Relaxed structures from a DFT study of C on Si's site near the interface of nitrided SiO2 on the polar faces of 4H-SiC

They can include metastable forms and reference structures, such as a clean host or a free molecule. Learned potentials proposed many of the starting structures, and made any amorphous part.

A periodic cell (C84H3N13O62Si121, charge +2), relaxed in r2SCAN:
283
Lattice="11.0972 0 0 -0.4268 11.089 0 -0.4669 -0.38 26.8402" pbc="T T T"
O 6.072 5.899 0.389
C 8.021 0.706 0.576
C 2.032 2.085 0.728
C 3.331 7.33 0.698
C 10.144 2.968 0.796
C 1.234 5.1 0.837
C 6.45 7.041 0.814
N 5.017 1.432 0.948
N 8.471 8.923 0.908
N 5.424 9.726 0.894
N 10.581 11.062 0.929
N 7.139 3.548 0.974
N 4.145 4.239 0.96
N 9.28 5.891 0.977
C 0.284 8.132 1.018
N 2.486 10.324 0.984
Si 9.743 1.192 1.338
Si 4.973 8.101 1.337
Si 10.102 9.435 1.345
Si 7.145 10.098 1.302
Si 1.601 0.388 1.399
Si 6.717 1.877 1.365
Si 3.729 2.582 1.387
Si 0.776 3.37 1.421
Si 8.806 4.164 1.416
Si 5.794 4.55 1.378
Si 2.96 5.543 1.42
Si -0.112 6.316 1.405
Si 8.228 7.24 1.392
Si 2.057 8.645 1.394
Si 4.152 10.863 1.404
C 9.701 1.176 3.232
C 5.874 4.873 3.212
C 5.019 7.835 3.219
C 7.152 10.069 3.211
C 1.599 0.42 3.278
C 6.73 1.88 3.254
C 3.721 2.618 3.275
C 0.762 3.372 3.287
C 8.853 4.13 3.277
C 2.9 5.596 3.281
C -0.089 6.333 3.293
C 8 7.105 3.255
C 2.041 8.544 3.285
C 10.158 9.293 3.267
C 4.162 10.783 3.285
Si 6.294 0.179 3.914
Si 3.303 0.909 3.932
Si 0.317 1.647 3.904
Si 8.423 2.394 3.898
Si 5.44 3.113 3.894
Si 2.467 3.861 3.92
Si 10.569 4.598 3.911
Si 7.576 5.361 3.887
Si 4.598 6.098 3.881
Si 1.618 6.82 3.916
Si 9.731 7.574 3.913
Si 6.727 8.346 3.879
Si 3.74 9.067 3.916
Si 0.757 9.788 3.915
Si 8.847 10.545 3.881
C 6.293 0.168 5.8
C 3.306 0.903 5.811
C 0.316 1.64 5.787
C 8.427 2.385 5.783
C 5.448 3.13 5.777
C 2.461 3.865 5.796
C 10.563 4.602 5.79
C 7.567 5.355 5.771
C 4.599 6.09 5.769
C 1.604 6.819 5.799
C 9.703 7.563 5.791
C 6.715 8.311 5.773
C 3.733 9.036 5.801
C 0.748 9.767 5.797
C 8.853 10.512 5.773
Si 1.596 0.405 6.42
Si 9.706 1.147 6.406
Si 6.723 1.893 6.424
Si 3.742 2.634 6.419
Si 0.75 3.367 6.413
Si 8.845 4.117 6.401
Si 5.867 4.854 6.416
Si 2.894 5.589 6.415
Si -0.111 6.327 6.415
Si 7.992 7.072 6.419
Si 5.015 7.805 6.426
Si 2.025 8.538 6.441
Si 10.133 9.287 6.425
Si 7.142 10.026 6.425
Si 4.159 10.763 6.44
C 1.592 0.387 8.29
C 9.698 1.127 8.278
C 6.715 1.887 8.307
C 3.745 2.627 8.292
C 0.745 3.361 8.287
C 8.837 4.114 8.271
C 5.86 4.843 8.301
C 2.891 5.585 8.29
C -0.122 6.33 8.286
C 7.992 7.062 8.306
C 5.005 7.795 8.309
C 2.017 8.531 8.328
C 10.129 9.279 8.309
C 7.137 10.014 8.308
C 4.15 10.748 8.323
Si -0.109 -0.085 8.945
Si 7.994 0.649 8.943
Si 5.008 1.388 8.95
Si 2.044 2.102 8.895
Si 10.101 2.861 8.871
Si 7.141 3.614 8.94
Si 1.176 5.115 8.894
Si 9.277 5.823 8.937
Si 6.282 6.563 8.949
Si 8.421 8.788 8.945
Si 4.157 4.348 8.951
Si 3.3 7.298 8.965
Si 0.302 8.04 8.96
Si 5.43 9.511 8.958
Si 2.438 10.256 8.967
C 10.087 2.85 10.719
C -0.108 -0.083 10.843
C 7.991 0.646 10.833
C 4.997 1.379 10.838
C 2.048 2.082 10.753
C 7.142 3.611 10.832
C 1.17 5.12 10.751
C 9.275 5.812 10.833
C 6.277 6.555 10.84
C 8.418 8.789 10.832
C 4.151 4.341 10.854
C 3.284 7.283 10.866
C 0.283 8.03 10.86
C 5.417 9.493 10.851
C 2.425 10.243 10.869
Si 0.732 3.351 11.16
Si 9.709 1.158 11.45
Si 7.99 7.058 11.441
Si 1.589 0.407 11.514
Si 6.703 1.886 11.453
Si 3.706 2.613 11.472
Si 8.866 4.077 11.453
Si 5.863 4.832 11.489
Si 2.848 5.552 11.499
Si -0.12 6.288 11.495
Si 4.987 7.76 11.511
Si 1.986 8.509 11.497
Si 10.12 9.292 11.484
Si 7.123 10.009 11.463
Si 4.142 10.736 11.473
C 0.732 3.332 12.883
C 9.725 1.176 13.345
C 6.686 1.885 13.316
C 7.992 7.059 13.297
C 7.113 10.009 13.342
C 3.686 2.612 13.374
C 8.899 4.053 13.372
C 5.896 4.828 13.398
C 2.823 5.506 13.428
C -0.13 6.256 13.438
C 4.966 7.721 13.432
C 1.966 8.491 13.375
C 10.111 9.316 13.385
C 4.136 10.711 13.355
C 1.587 0.418 13.495
Si 6.257 0.156 13.949
Si 0.356 1.843 13.912
Si 2.211 3.741 13.901
Si -0.377 4.39 13.92
Si 7.646 5.334 13.926
Si 3.679 8.985 13.948
Si 3.328 0.886 14.011
Si 8.402 2.359 13.952
Si 5.418 3.12 14.003
Si 9.668 7.586 13.955
Si 6.698 8.266 13.984
Si 8.804 10.555 13.956
Si 4.544 5.954 14.082
Si 1.562 6.738 14.079
Si 0.71 9.744 14.084
C 0.739 3.305 15.204
O 7.895 5.467 15.538
H 6.715 8.264 15.463
O 3.626 0.945 15.631
O 8.379 2.175 15.59
O 3.47 8.942 15.569
O 8.559 10.731 15.588
N 6.301 0.382 15.685
O 4.522 5.629 15.715
N 9.47 7.781 15.658
N 5.363 3.065 15.757
N 1.619 6.794 15.847
N 0.716 9.42 15.827
Si 7.917 0.731 16.213
Si 5.051 1.423 16.293
H 0.728 3.275 16.293
Si 2.115 8.432 16.308
Si 8.95 6.324 16.416
O 10.322 5.432 16.612
Si 10.446 8.763 16.697
Si 5.001 4.442 16.753
Si 0.569 6.233 17.123
O 6.149 5.101 17.688
O -0.01 7.647 17.706
O 7.885 0.805 17.795
O 8.223 6.753 17.764
O 2.554 8.396 17.837
O 9.707 9.646 17.828
O 4.906 1.434 17.904
O 3.944 3.859 17.884
O 1.075 5.576 18.531
Si 6.88 6.272 18.517
O 5.92 7.562 18.7
O 0.267 0.576 18.808
Si 3.993 2.485 18.764
O 2.497 1.91 18.943
Si 9.982 10.414 19.219
Si 7.581 0.273 19.284
O 6.005 10.214 19.323
Si 2.428 8.776 19.389
O 2.054 10.35 19.448
Si 1.695 0.678 19.57
Si 5.498 8.719 19.752
O 8.552 10.782 19.81
O 7.452 5.686 19.897
Si 0.666 6.254 19.974
O 3.91 8.661 20.019
O 1.372 7.735 20.079
O 7.322 1.582 20.193
O 4.618 2.579 20.246
O 10.138 6.069 20.285
O -0.401 9.745 20.553
Si 8.746 5.352 20.8
O 8.87 3.724 20.878
O 6.204 8.313 21.147
O 1.347 0.838 21.164
O 1.395 5.432 21.182
Si 7.876 2.544 21.382
Si 5.103 2.336 21.759
Si 0.184 10.618 21.811
O 6.488 3.155 21.988
O 5.316 0.793 22.241
O 7.57 10.286 22.174
O 8.236 5.819 22.269
O 8.632 1.685 22.532
Si 6.601 9.051 22.506
O 3.944 2.84 22.747
O 10.51 -0.093 22.806
Si 1.231 5.47 22.767
O 1.272 9.874 22.759
Si 8.952 0.175 23.021
O -0.342 5.544 23.18
O 5.325 9.566 23.337
O 1.822 4.149 23.454
O 1.992 6.706 23.519
O 7.363 8.025 23.457
Si 5.242 -0.031 23.64
Si 7.584 6.458 23.57
Si 3.205 3.531 23.963
O 6.071 5.878 23.954
O 3.746 -0.224 24.173
Si 1.867 10.189 24.232
C 5.558 4.743 24.443
O 4.211 4.775 24.414
O 8.612 -0.159 24.595
Si 10.154 5.736 24.669
O 6.13 0.67 24.828
O 8.685 6.376 24.75
O 6.196 3.838 24.901
Si 1.689 7.227 25.011
O 1.455 0.137 25.127
O 2.723 2.512 25.129
O 1.791 8.815 25.074
O -0.012 2.124 25.214
O 8.309 2.2 25.344
O 9.949 4.332 25.403
O 0.176 6.687 25.424
Si 7.604 0.733 25.509
Si 1.46 1.641 25.688
Si 9.737 2.794 25.798
O 2.786 6.701 26.112
H 0.788 4.693 26.587

A periodic cell (C84H3N13O62Si121, charge +1, net moment 1 μB), relaxed in r2SCAN:
283
Lattice="11.0972 0 0 -0.4268 11.089 0 -0.4669 -0.38 26.8402" pbc="T T T"
O 5.829 7.264 0.131
C 8.006 0.687 0.544
C 2.059 2.071 0.716
C 6.605 6.299 0.727
C 3.23 7.341 0.709
C 0.183 7.95 0.677
C 10.175 2.913 0.792
N 5.015 1.424 0.923
N 4.222 4.306 0.938
C 1.26 5.059 0.854
N 8.374 8.774 0.876
N 5.362 9.702 0.873
N 2.441 10.275 0.933
N 10.555 10.969 0.893
N 7.164 3.546 0.958
N 9.356 5.779 1.001
Si 4.888 8.056 1.249
Si 9.749 1.125 1.317
Si 1.949 8.585 1.328
Si 10.04 9.293 1.299
Si 7.106 10.016 1.255
Si 1.579 0.34 1.369
Si 6.712 1.879 1.362
Si 3.776 2.62 1.373
Si 0.798 3.336 1.429
Si 8.836 4.101 1.432
Si 5.902 4.705 1.384
Si 2.974 5.535 1.423
Si 8.171 7.035 1.386
Si 4.117 10.842 1.383
Si -0.095 6.24 1.478
C 5.023 7.794 3.134
C 9.699 1.136 3.214
C 6.727 1.853 3.246
C 2.001 8.511 3.219
C 10.14 9.245 3.206
C 7.142 10.034 3.175
C 1.587 0.394 3.252
C 3.729 2.611 3.259
C 0.769 3.343 3.29
C 8.861 4.082 3.293
C 5.887 4.823 3.264
C 2.908 5.578 3.281
C -0.084 6.294 3.321
C 8.025 7.052 3.261
C 4.139 10.763 3.258
Si 6.732 8.298 3.831
Si 8.851 10.491 3.848
Si 6.286 0.144 3.883
Si 3.291 0.892 3.905
Si 0.312 1.616 3.891
Si 8.424 2.352 3.895
Si 5.446 3.095 3.897
Si 2.473 3.844 3.916
Si 10.572 4.567 3.926
Si 7.584 5.326 3.907
Si 4.616 6.07 3.867
Si 1.617 6.798 3.911
Si 9.72 7.543 3.91
Si 3.721 9.027 3.853
Si 0.732 9.753 3.878
C 6.712 8.283 5.745
C 6.288 0.141 5.779
C 3.299 0.885 5.791
C 0.312 1.616 5.778
C 8.425 2.355 5.782
C 5.446 3.099 5.783
C 2.462 3.845 5.794
C 10.564 4.575 5.8
C 7.574 5.327 5.788
C 4.602 6.072 5.763
C 1.607 6.799 5.795
C 9.707 7.542 5.79
C 3.727 9.009 5.758
C 0.74 9.745 5.771
C 8.849 10.484 5.75
Si 1.591 0.379 6.404
Si 9.701 1.115 6.396
Si 6.719 1.864 6.416
Si 3.74 2.61 6.414
Si 0.75 3.343 6.412
Si 8.847 4.089 6.405
Si 5.868 4.831 6.411
Si 2.896 5.573 6.409
Si -0.111 6.31 6.412
Si 7.994 7.053 6.409
Si 5.012 7.788 6.403
Si 2.022 8.521 6.42
Si 10.131 9.264 6.412
Si 7.141 9.999 6.4
Si 4.152 10.736 6.41
C 1.592 0.371 8.281
C 9.699 1.109 8.273
C 6.714 1.867 8.303
C 3.742 2.61 8.29
C 0.746 3.343 8.289
C 8.837 4.094 8.276
C 5.857 4.828 8.301
C 2.891 5.57 8.288
C -0.122 6.314 8.286
C 7.991 7.05 8.303
C 5.003 7.783 8.297
C 2.016 8.518 8.316
C 10.129 9.266 8.304
C 7.136 9.997 8.294
C 4.147 10.731 8.306
Si -0.109 -0.1 8.938
Si 7.994 0.633 8.933
Si 5.005 1.371 8.94
Si 2.042 2.085 8.891
Si 10.101 2.844 8.869
Si 7.139 3.598 8.934
Si 4.154 4.334 8.947
Si 1.175 5.101 8.891
Si 9.277 5.81 8.931
Si 6.281 6.553 8.939
Si 8.421 8.776 8.938
Si 5.428 9.499 8.943
Si 3.298 7.286 8.954
Si 0.302 8.028 8.952
Si 2.438 10.241 8.956
C 10.089 2.841 10.719
C -0.106 -0.093 10.844
C 7.992 0.637 10.831
C 4.996 1.369 10.835
C 2.047 2.073 10.752
C 7.141 3.602 10.829
C 1.169 5.111 10.754
C 9.275 5.806 10.835
C 6.278 6.551 10.837
C 8.419 8.783 10.833
C 5.418 9.489 10.845
C 4.15 4.333 10.856
C 3.284 7.276 10.863
C 0.284 8.023 10.862
C 2.427 10.233 10.869
Si 0.735 3.34 11.159
Si 9.712 1.149 11.442
Si 6.703 1.877 11.444
Si 8.868 4.069 11.444
Si 7.993 7.053 11.44
Si 1.592 0.399 11.508
Si 3.707 2.604 11.465
Si 5.867 4.827 11.478
Si 2.848 5.546 11.493
Si -0.119 6.282 11.494
Si 4.989 7.757 11.496
Si 1.987 8.499 11.496
Si 10.121 9.284 11.481
Si 7.123 10.003 11.457
Si 4.143 10.729 11.468
C 0.733 3.333 12.884
C 9.725 1.175 13.344
C 6.684 1.887 13.315
C 7.995 7.062 13.306
C 7.111 10.013 13.345
C 3.688 2.613 13.376
C 8.898 4.055 13.37
C 5.9 4.835 13.393
C 2.822 5.508 13.436
C 4.966 7.728 13.421
C 1.964 8.487 13.387
C 10.111 9.315 13.394
C 4.135 10.713 13.363
C 1.59 0.419 13.504
C -0.133 6.258 13.454
Si 6.254 0.162 13.95
Si 0.357 1.843 13.909
Si 8.405 2.361 13.938
Si 2.212 3.74 13.898
Si -0.376 4.387 13.912
Si 7.653 5.336 13.929
Si 3.68 8.984 13.947
Si 3.332 0.89 14.015
Si 5.421 3.13 13.989
Si 9.67 7.588 13.97
Si 6.696 8.269 13.977
Si 8.805 10.556 13.951
Si 4.55 5.968 14.056
Si 1.56 6.732 14.096
Si 0.714 9.747 14.085
C 0.735 3.305 15.206
H 6.707 8.264 15.459
O 3.636 0.97 15.644
O 8.387 2.187 15.581
O 7.913 5.47 15.551
O 3.476 8.933 15.575
O 8.558 10.734 15.592
N 6.299 0.407 15.698
O 4.548 5.688 15.701
N 9.481 7.789 15.688
N 5.373 3.105 15.754
N 0.723 9.428 15.841
N 1.608 6.79 15.886
Si 7.922 0.746 16.199
Si 5.058 1.466 16.296
H 0.721 3.28 16.296
Si 2.118 8.431 16.311
Si 8.955 6.33 16.44
Si 4.997 4.494 16.725
O 10.323 5.446 16.696
Si 10.453 8.789 16.719
Si 0.567 6.257 17.189
O 6.102 5.154 17.727
O -0.009 7.685 17.749
O 7.907 0.834 17.784
O 3.886 3.932 17.817
O 8.212 6.753 17.788
O 2.564 8.399 17.847
O 4.911 1.525 17.919
O 9.753 9.706 17.866
Si 6.853 6.327 18.534
O 1.04 5.643 18.648
Si 3.989 2.598 18.741
O 5.936 7.655 18.713
O 0.269 0.665 18.881
O 2.522 1.977 18.992
Si 7.601 0.367 19.285
Si 9.995 10.482 19.257
Si 2.435 8.831 19.38
O 6.015 10.314 19.376
O 2.052 10.402 19.399
Si 1.723 0.733 19.595
O 8.987 -0.226 19.835
Si 5.506 8.808 19.764
O 7.381 5.769 19.957
O 3.916 8.745 20.025
O 7.366 1.727 20.136
Si 0.589 6.384 20.051
O 1.384 7.823 20.124
O 4.622 2.856 20.207
O 10.043 6.259 20.278
O -0.393 9.82 20.605
Si 8.71 5.479 20.823
O 8.924 3.857 20.911
O 1.447 0.859 21.207
O 6.187 8.39 21.173
Si 7.906 2.663 21.351
O 1.121 5.622 21.396
Si 5.135 2.648 21.711
O 6.558 3.4 21.92
Si 0.229 10.673 21.86
O 5.44 1.114 22.138
O 7.721 10.216 22.222
O 8.282 5.962 22.327
O 8.587 1.722 22.486
Si 6.579 9.136 22.53
O 4 3.208 22.731
O 10.566 0.055 22.832
O 1.292 9.895 22.823
Si 8.991 0.244 23.024
Si 1.152 5.777 22.988
O 5.318 9.849 23.233
O 2.172 6.949 23.448
Si 5.309 0.282 23.519
O 1.777 4.405 23.572
Si 7.559 6.508 23.628
O 7.086 8.016 23.559
O -0.257 6.105 23.702
O 3.744 0.294 23.832
Si 3.134 3.677 23.981
O 6.171 5.541 23.984
Si 2.116 10.37 24.139
C 4.966 5.811 24.314
O 4.558 7.025 24.32
O 8.617 -0.051 24.59
O 4.182 4.849 24.67
Si 2.949 7.489 24.728
O 6.166 0.892 24.766
O 2.801 9.067 24.832
O 8.489 6.389 24.912
O 2.697 2.586 25.07
Si 10.045 6.005 25.124
O 1.611 0.122 25.15
O 0.006 2.132 25.194
O 8.325 2.326 25.327
O 10.013 4.419 25.448
Si 7.622 0.844 25.521
Si 1.481 1.649 25.694
Si 9.782 2.861 25.819
O 2.623 6.75 26.106
O -0.333 7.129 26.092
H 0.818 4.686 26.603

A periodic cell (C84H3N13O62Si121, charge -1, net moment 1 μB), relaxed in r2SCAN:
283
Lattice="11.0972 0 0 -0.4268 11.089 0 -0.4669 -0.38 26.8402" pbc="T T T"
O 6.045 5.856 0.263
C 8.009 0.731 0.592
C 2.019 2.096 0.746
C 6.45 7.079 0.708
C 3.358 7.341 0.709
C 10.133 2.996 0.784
C 1.216 5.132 0.842
C 0.28 8.167 0.874
N 8.471 8.953 0.941
N 5.419 9.742 0.924
N 11.007 -0.011 0.955
N 5.009 1.444 0.963
N 7.128 3.567 0.962
N 4.123 4.244 0.966
N 9.26 5.916 0.962
N 2.477 10.342 0.991
Si 9.753 1.198 1.345
Si 5.788 4.634 1.31
Si 5.02 8.068 1.329
Si 7.15 10.095 1.313
Si 1.592 0.387 1.412
Si 6.704 1.909 1.377
Si 3.724 2.601 1.397
Si 0.764 3.413 1.419
Si 8.797 4.221 1.402
Si 2.952 5.57 1.404
Si -0.112 6.448 1.371
Si 8.155 7.255 1.358
Si 1.968 8.624 1.353
Si 10.155 9.383 1.369
Si 4.138 10.858 1.42
C 9.689 1.21 3.245
C 5.867 4.911 3.193
C 5.004 7.878 3.24
C 7.143 10.104 3.234
C 1.592 0.446 3.298
C 6.72 1.912 3.267
C 3.712 2.644 3.289
C 0.75 3.402 3.291
C 8.843 4.161 3.276
C 2.891 5.626 3.281
C -0.106 6.363 3.286
C 8.012 7.144 3.262
C 2.049 8.576 3.278
C 10.125 9.352 3.297
C 4.151 10.811 3.307
Si 6.284 0.204 3.914
Si 3.294 0.932 3.934
Si 0.309 1.674 3.9
Si 8.417 2.431 3.89
Si 5.434 3.161 3.877
Si 2.457 3.898 3.909
Si 10.559 4.652 3.896
Si 7.569 5.412 3.862
Si 4.595 6.141 3.86
Si 1.6 6.863 3.893
Si 9.72 7.618 3.903
Si 6.722 8.366 3.87
Si 3.724 9.083 3.915
Si 0.741 9.797 3.905
Si 8.848 10.563 3.894
C 6.283 0.199 5.814
C 3.297 0.932 5.823
C 0.305 1.668 5.796
C 8.418 2.417 5.79
C 5.44 3.162 5.777
C 2.45 3.894 5.8
C 10.553 4.63 5.794
C 7.559 5.386 5.771
C 4.592 6.12 5.771
C 1.597 6.848 5.8
C 9.7 7.594 5.803
C 6.711 8.342 5.785
C 3.727 9.068 5.819
C 0.742 9.795 5.806
C 8.837 10.55 5.797
Si 1.586 0.427 6.413
Si 9.693 1.175 6.405
Si 6.713 1.924 6.414
Si 3.733 2.663 6.409
Si 0.737 3.397 6.404
Si 8.837 4.149 6.39
Si 5.861 4.887 6.403
Si 2.885 5.622 6.402
Si -0.118 6.361 6.404
Si 7.99 7.104 6.407
Si 5.008 7.837 6.416
Si 2.019 8.567 6.431
Si 10.125 9.316 6.417
Si 7.135 10.057 6.423
Si 4.149 10.787 6.437
C 1.585 0.414 8.296
C 9.691 1.158 8.288
C 6.708 1.914 8.312
C 3.738 2.654 8.295
C 0.738 3.387 8.295
C 8.829 4.14 8.276
C 5.854 4.87 8.305
C 2.885 5.611 8.293
C -0.127 6.355 8.292
C 7.985 7.088 8.313
C 4.999 7.819 8.317
C 2.01 8.556 8.336
C 10.122 9.307 8.318
C 7.128 10.04 8.32
C 4.143 10.775 8.335
Si -0.117 -0.059 8.939
Si 7.988 0.676 8.937
Si 5 1.414 8.944
Si 2.037 2.128 8.889
Si 10.094 2.889 8.868
Si 7.135 3.642 8.932
Si 4.149 4.375 8.942
Si 1.169 5.142 8.888
Si 9.272 5.85 8.929
Si 6.276 6.59 8.943
Si 8.415 8.813 8.94
Si 3.293 7.323 8.958
Si 0.295 8.066 8.953
Si 5.422 9.535 8.954
Si 2.43 10.28 8.96
C 10.083 2.874 10.724
C -0.114 -0.062 10.85
C 7.986 0.667 10.839
C 4.992 1.401 10.844
C 2.042 2.105 10.755
C 7.137 3.632 10.837
C 1.166 5.141 10.757
C 9.27 5.833 10.839
C 6.272 6.576 10.847
C 8.414 8.809 10.838
C 4.146 4.362 10.858
C 3.279 7.304 10.873
C 0.279 8.051 10.866
C 5.412 9.513 10.858
C 2.42 10.264 10.875
Si 0.73 3.37 11.157
Si 9.705 1.179 11.443
Si 6.7 1.905 11.445
Si 8.863 4.096 11.447
Si 7.987 7.078 11.438
Si 1.585 0.427 11.504
Si 3.702 2.633 11.463
Si 5.86 4.852 11.482
Si 2.846 5.572 11.491
Si -0.124 6.308 11.486
Si 4.984 7.779 11.505
Si 1.982 8.529 11.492
Si 10.117 9.311 11.476
Si 7.12 10.028 11.453
Si 4.137 10.755 11.464
C 0.727 3.353 12.884
C 9.72 1.194 13.349
C 6.682 1.9 13.318
C 7.989 7.076 13.303
C 7.111 10.026 13.34
C 3.68 2.629 13.376
C 8.893 4.069 13.38
C 5.891 4.843 13.404
C 2.82 5.523 13.432
C -0.136 6.275 13.442
C 4.961 7.737 13.441
C 1.961 8.511 13.381
C 10.108 9.33 13.389
C 4.131 10.728 13.355
C 1.581 0.436 13.501
Si 6.255 0.169 13.934
Si 0.354 1.862 13.908
Si 2.208 3.757 13.896
Si -0.38 4.406 13.912
Si 7.644 5.349 13.924
Si 3.676 9.002 13.946
Si 8.805 10.569 13.944
Si 3.324 0.901 14.001
Si 8.399 2.372 13.952
Si 5.414 3.131 13.992
Si 9.666 7.601 13.955
Si 6.695 8.283 13.979
Si 4.541 5.967 14.082
Si 1.559 6.755 14.068
Si 0.706 9.762 14.082
C 0.736 3.322 15.205
O 7.894 5.482 15.543
H 6.716 8.286 15.46
O 3.621 0.952 15.628
O 8.373 2.173 15.598
O 3.466 8.959 15.573
O 8.567 10.728 15.585
N 6.301 0.381 15.68
O 4.524 5.631 15.725
N 9.472 7.794 15.668
N 5.363 3.064 15.752
N 1.614 6.807 15.842
N 0.711 9.436 15.839
Si 7.917 0.72 16.201
Si 5.051 1.422 16.277
H 0.725 3.294 16.295
Si 2.11 8.442 16.301
Si 8.947 6.339 16.419
O 10.315 5.443 16.634
Si 4.999 4.432 16.747
Si 10.448 8.77 16.71
Si 0.575 6.24 17.117
O 6.158 5.06 17.693
O -0.005 7.648 17.713
O 7.902 0.745 17.787
O 8.206 6.764 17.764
O 2.552 8.391 17.833
O 4.906 1.421 17.891
O 3.937 3.843 17.878
O 9.714 9.639 17.863
O 1.127 5.563 18.498
Si 6.907 6.205 18.542
Si 3.988 2.465 18.752
O 5.923 7.468 18.781
O 0.234 0.578 18.85
O 2.492 1.878 18.929
Si 7.562 0.217 19.267
O 6.003 10.143 19.298
Si 9.965 10.4 19.265
Si 2.413 8.752 19.389
O 2.023 10.325 19.445
Si 1.682 0.662 19.583
Si 5.491 8.663 19.787
O 7.554 5.539 19.852
O 8.519 10.737 19.85
Si 0.743 6.176 19.979
O 3.895 8.641 20.015
O 7.279 1.541 20.145
O 1.36 7.703 20.07
O 4.619 2.551 20.227
O 10.225 5.904 20.276
O -0.406 9.755 20.599
Si 8.818 5.224 20.81
O 8.89 3.589 20.954
O 1.568 5.395 21.145
O 1.359 0.839 21.175
O 6.173 8.29 21.185
Si 7.847 2.42 21.396
Si 5.085 2.265 21.741
Si 0.206 10.625 21.856
O 6.478 3.067 22.004
O 5.348 0.717 22.186
O 8.308 5.789 22.229
O 7.817 9.864 22.353
O 8.503 1.43 22.488
Si 6.583 8.861 22.619
O 3.888 2.689 22.711
Si 1.438 5.498 22.748
O 1.311 9.878 22.761
O 10.555 -0.065 22.867
O 4.966 5.526 22.866
Si 8.973 0.003 23.098
O -0.162 5.449 23.071
O 2.144 6.796 23.435
O 5.389 9.589 23.392
O 2.08 4.263 23.538
Si 5.27 -0.02 23.644
Si 7.694 6.26 23.628
O 6.931 7.645 23.58
C 5.397 5.007 23.865
Si 3.338 3.414 24.02
O 3.766 -0.197 24.147
O 6.65 5.15 24.315
Si 1.899 10.186 24.253
Si 10.328 5.695 24.564
O 8.96 6.537 24.577
O 8.6 -0.2 24.67
O 4.668 4.198 24.656
O 6.149 0.738 24.793
Si 1.839 7.209 24.986
O 1.452 0.121 25.119
O 2.733 2.43 25.134
O 1.879 8.804 25.051
O -0.007 2.129 25.216
O 8.306 2.211 25.3
O 9.891 4.32 25.26
O 0.408 6.505 25.3
Si 7.603 0.749 25.554
Si 1.447 1.614 25.727
Si 9.734 2.811 25.793
O 2.925 6.704 26.088
H 0.79 4.726 26.593
